First-principles data

| formula | symmetry | functional | result |
|---|---|---|---|
| La2Ga3Si | Pmm2 | r²SCAN | optical dielectric constant (real part, 633 nm) -2.6; absorptive part ε_2 of the complex permittivity for 633 nm light 17 |
| PbAc2Br2 | R-3m | r²SCAN+rVV10 | electric field gradient V_zz at Pb -0.103 ×10²¹ V/m²; η_Q(Pb) 0.00; electric field gradient V_zz at Ac 11.5 ×10²¹ V/m²; η_Q(Ac) 0.00; electric field gradient V_zz at Br -4.30 ×10²¹ V/m²; η_Q(Br) 0.00 |
| Co6ZnAl5 | Cmmm | r²SCAN | Drude plasma frequency 3.70 eV; root mean square (RMS) electron velocity on the Fermi surface 5.65 ×10⁵ m/s; interconnect figure of merit ρλ 23.4 ×10⁻¹⁶ Ω m²; ω_p,min 3.64 eV; ω_p,max 3.78 eV; resistivity × MFP along the best axis 21.7 ×10⁻¹⁶ Ω m² |
| Ca13Nb3Si8O36 | P1 | r²SCAN | elastic modulus c45 0.8 GPa; elastic modulus c46 2.6 GPa; elastic modulus c56 -0.2 GPa |
| Pu2H2IBr3 | P3m1 | r²SCAN+rVV10 | electric field gradient V_zz at I 10.1 ×10²¹ V/m²; η_Q(I) 0.28; magnitude of the I quadrupole coupling constant 168 MHz; highest nuclear quadrupole resonance frequency of iodine 49.8 MHz |
| Tl2Cd2UO6 | C2/m | r²SCAN | shortest U–O bond length 2.09 Å; shortest Cd–O bond length 2.33 Å; shortest Tl–O bond length 2.80 Å |
| BaPt5 | P6/mmm | r²SCAN | elastic modulus c11 224 GPa; elastic modulus c12 109 GPa; elastic modulus c13 129 GPa; elastic modulus c33 332 GPa; elastic modulus c44 71.5 GPa |
| K3NaU3S8 | R-3m | r²SCAN+rVV10 | effective DOS N_v (T = 300 K) 6.3e+20 cm^-3; E(VB) − E(VB−1) in the spin channel of the valence-band maximum 0.00 eV; depth of the opposite-spin valence-band top below the VBM 1.41 eV |
| C2H7AsO2 | C2/c | r²SCAN+rVV10 | m_e* at 11° from c 0.48 m₀; effective electron mass at 11° to the a* axis 0.52 m₀; electron effective mass along the b axis 0.55 m₀ |
| K2PtI2Br4 | I4/mmm | HSE | calculated smallest direct band-gap energy E_g,dir 1.54 eV; bandgap calculated with spin–orbit coupling (SOC) 1.24 eV; calculated direct gap E_g,dir with spin-orbit coupling included 1.56 eV |
| Na4AlCr3O8 | R-3m | HSE | maximum absolute site-projected moment within Cr spheres 2.47 μ_B |
| ZrCoPtZn | F-43m | r²SCAN | average QTAIM atomic volume of Zr 12.5 Å^3; average QTAIM atomic volume of Co 14.2 Å^3; average QTAIM atomic volume of Pt 22.4 Å^3; average QTAIM atomic volume of Zn 12.5 Å^3 |
| Sr2MnCrN4 | Pmmn | r²SCAN | average Sr Bader charge 1.50 e; average Mn Bader charge 1.25 e; average Cr Bader charge 1.75 e; average N Bader charge -1.50 e |
| ScAlWO6 | P-31c | r²SCAN | m_e* in the ab plane 1.1 m₀; conduction-band effective mass along c 2.4 m₀ |
| Cs4NpBr7 | C2/m | r²SCAN+rVV10 shifted to the HSE06 gap | refractive index at 589 nm for light polarized at 47° to a 1.68; refractive index along the b axis at 589 nm 1.68; refractive index (589 nm, 13° from c) 1.70 |
| CaIr3Sn7 | R-3c | r²SCAN | g(E_F) 0.23 per eV per atom |